Sc2PtCu2 (space group I4/mmm); PET-MAD-S 1.6 (machine-learned potential); stiffness matrix element C44 52.68 GPa; Voigt-Reuss-Hill Poisson ratio ν_VRH 0.324; polycrystalline longitudinal sound velocity 4.505 km s⁻¹; transverse wave speed c_T in a polycrystalline solid 2.301 km s⁻¹; Debye temperature Θ_D from the average sound velocity 304.8 K
GaGeS3 (space group P-31m); PET-OMAD-S+D3(BJ) (machine-learned potential); stiffness matrix element C44 2.89 GPa; Voigt-Reuss-Hill Poisson ratio ν_VRH 0.316
Fe3Al2Sn (space group P-3m1); PBEsol; stiffness matrix element C44 93.84 GPa; Voigt-Reuss-Hill Poisson ratio ν_VRH 0.269; polycrystalline longitudinal sound velocity 6.565 km s⁻¹; transverse wave speed c_T in a polycrystalline solid 3.693 km s⁻¹; Debye temperature Θ_D from the average sound velocity 527.0 K
WCrSi3C5 (space group P3m1); PET-OMat-S (machine-learned potential); stiffness matrix element C44 75.55 GPa; Voigt-Reuss-Hill Poisson ratio ν_VRH 0.271; polycrystalline longitudinal sound velocity 7.551 km s⁻¹; transverse wave speed c_T in a polycrystalline solid 4.231 km s⁻¹; Debye temperature Θ_D from the average sound velocity 627.3 K
BeCdHgS3 (space group P3m1); MACE-MPA-0 (machine-learned potential); stiffness matrix element C44 14.70 GPa; Voigt-Reuss-Hill Poisson ratio ν_VRH 0.363; polycrystalline longitudinal sound velocity 3.949 km s⁻¹; transverse wave speed c_T in a polycrystalline solid 1.832 km s⁻¹; Debye temperature Θ_D from the average sound velocity 218.2 K
Ba3Hf2S7 (space group I4/mmm); PET-OMat-S (machine-learned potential); stiffness matrix element C44 25.62 GPa; Voigt-Reuss-Hill Poisson ratio ν_VRH 0.275; polycrystalline longitudinal sound velocity 4.541 km s⁻¹; transverse wave speed c_T in a polycrystalline solid 2.530 km s⁻¹; Debye temperature Θ_D from the average sound velocity 280.4 K
BaSrPb (space group P4/nmm); PBEsol; stiffness matrix element C44 9.94 GPa; Voigt-Reuss-Hill Poisson ratio ν_VRH 0.268; polycrystalline longitudinal sound velocity 2.604 km s⁻¹; transverse wave speed c_T in a polycrystalline solid 1.466 km s⁻¹; Debye temperature Θ_D from the average sound velocity 140.0 K
EuAgTeF (space group P4/nmm); r2SCAN; stiffness matrix element C44 27.09 GPa; max. atomic spin moment m_s 6.843 μ_B; Voigt-Reuss-Hill Poisson ratio ν_VRH 0.308; polycrystalline longitudinal sound velocity 3.336 km s⁻¹; transverse wave speed c_T in a polycrystalline solid 1.757 km s⁻¹; Debye temperature Θ_D from the average sound velocity 207.9 K
SrMgIn2Ga2 (space group P-3m1); PET-OMat-S (machine-learned potential); stiffness matrix element C44 15.21 GPa; Voigt-Reuss-Hill Poisson ratio ν_VRH 0.338; polycrystalline longitudinal sound velocity 3.128 km s⁻¹; transverse wave speed c_T in a polycrystalline solid 1.547 km s⁻¹; Debye temperature Θ_D from the average sound velocity 177.2 K
LaPtPdIn (space group P6_3mc); MACE-MPA-0 (machine-learned potential); stiffness matrix element C44 29.86 GPa; Voigt-Reuss-Hill Poisson ratio ν_VRH 0.309; polycrystalline longitudinal sound velocity 3.377 km s⁻¹; transverse wave speed c_T in a polycrystalline solid 1.775 km s⁻¹; Debye temperature Θ_D from the average sound velocity 208.5 K
ordered In0.25Al0.75Sb0.75As0.25 (space group P3m1); MACE-MPA-0 (machine-learned potential); stiffness matrix element C44 20.32 GPa; Voigt-Reuss-Hill Poisson ratio ν_VRH 0.300; Vickers hardness (empirical model) 3.426 GPa; polycrystalline longitudinal sound velocity 4.223 km s⁻¹; transverse wave speed c_T in a polycrystalline solid 2.256 km s⁻¹; Debye temperature Θ_D from the average sound velocity 242.5 K
Co4Ag3 (space group I4/mmm); SevenNet-l3i5 (machine-learned potential); stiffness matrix element C44 50.36 GPa; Voigt-Reuss-Hill Poisson ratio ν_VRH 0.370; polycrystalline longitudinal sound velocity 4.594 km s⁻¹; transverse wave speed c_T in a polycrystalline solid 2.089 km s⁻¹; Debye temperature Θ_D from the average sound velocity 290.4 K
CaPS3 (space group R-3); PET-OMat-S+D3(BJ) (machine-learned potential); stiffness matrix element C44 11.09 GPa; Voigt-Reuss-Hill Poisson ratio ν_VRH 0.253
TaRhAl5 (space group P4/mmm); PET-OMAD-S (machine-learned potential); stiffness matrix element C44 70.81 GPa; Voigt-Reuss-Hill Poisson ratio ν_VRH 0.285; polycrystalline longitudinal sound velocity 5.846 km s⁻¹; transverse wave speed c_T in a polycrystalline solid 3.206 km s⁻¹; Debye temperature Θ_D from the average sound velocity 423.1 K
ordered InP0.375Sb0.625 (space group P3m1); PET-OMAD-S (machine-learned potential); stiffness matrix element C44 18.37 GPa; Voigt-Reuss-Hill Poisson ratio ν_VRH 0.310; Vickers hardness (empirical model) 3.093 GPa; polycrystalline longitudinal sound velocity 3.701 km s⁻¹; transverse wave speed c_T in a polycrystalline solid 1.942 km s⁻¹; Debye temperature Θ_D from the average sound velocity 205.9 K
ordered Mg0.4Cd0.2Zn0.4Te (space group I-4m2); PET-MAD-S 1.6 (machine-learned potential); stiffness matrix element C44 22.50 GPa; Voigt-Reuss-Hill Poisson ratio ν_VRH 0.314; polycrystalline longitudinal sound velocity 3.592 km s⁻¹; transverse wave speed c_T in a polycrystalline solid 1.871 km s⁻¹; Debye temperature Θ_D from the average sound velocity 196.7 K
KLaBr4 (space group P4/mmm); PET-MAD-S 1.6 (machine-learned potential); stiffness matrix element C44 7.41 GPa; Voigt-Reuss-Hill Poisson ratio ν_VRH 0.299; polycrystalline longitudinal sound velocity 3.262 km s⁻¹; transverse wave speed c_T in a polycrystalline solid 1.747 km s⁻¹; Debye temperature Θ_D from the average sound velocity 178.8 K
In2ZrCl6 (space group P-31m); vdW-DF-cx; stiffness matrix element C44 4.66 GPa
Ca2HgO3 (space group P-3m1); PBEsol+D3(BJ) (remark: doubtful: the cell is unstable against strain in DFT); stiffness matrix element C44 18.36 GPa; Voigt-Reuss-Hill Poisson ratio ν_VRH 0.383; polycrystalline longitudinal sound velocity 5.037 km s⁻¹; transverse wave speed c_T in a polycrystalline solid 2.196 km s⁻¹; Debye temperature Θ_D from the average sound velocity 311.0 K
ordered Mg0.25Hg0.75S (space group R3m); PET-MAD-S 1.6 (machine-learned potential); stiffness matrix element C44 12.52 GPa; Voigt-Reuss-Hill Poisson ratio ν_VRH 0.384; polycrystalline longitudinal sound velocity 3.441 km s⁻¹; transverse wave speed c_T in a polycrystalline solid 1.491 km s⁻¹; Debye temperature Θ_D from the average sound velocity 170.9 K
ordered Mg0.4Cd0.6S0.6Se0.4 (space group R3m); PET-OMat-S (machine-learned potential); stiffness matrix element C44 15.31 GPa; Voigt-Reuss-Hill Poisson ratio ν_VRH 0.343; polycrystalline longitudinal sound velocity 4.240 km s⁻¹; transverse wave speed c_T in a polycrystalline solid 2.071 km s⁻¹; Debye temperature Θ_D from the average sound velocity 232.7 K
Al3NiS6 (space group R-3); PET-OMat-S (machine-learned potential); stiffness matrix element C44 20.24 GPa; Voigt-Reuss-Hill Poisson ratio ν_VRH 0.264; polycrystalline longitudinal sound velocity 5.811 km s⁻¹; transverse wave speed c_T in a polycrystalline solid 3.290 km s⁻¹; Debye temperature Θ_D from the average sound velocity 419.7 K
VRu8 (space group I4/mmm); GFN1-xTB (tight binding); stiffness matrix element C44 208.9 GPa; Voigt-Reuss-Hill Poisson ratio ν_VRH 0.211; polycrystalline longitudinal sound velocity 6.028 km s⁻¹; transverse wave speed c_T in a polycrystalline solid 3.647 km s⁻¹; Debye temperature Θ_D from the average sound velocity 505.7 K
CoCuAl5 (space group R3m); EAM (force field) (remark: doubtful: it relaxed to a cell whose proportions differ from the given one's by over 8%); stiffness matrix element C44 34.63 GPa; Voigt-Reuss-Hill Poisson ratio ν_VRH 0.321; polycrystalline longitudinal sound velocity 5.921 km s⁻¹; transverse wave speed c_T in a polycrystalline solid 3.041 km s⁻¹; Debye temperature Θ_D from the average sound velocity 409.8 K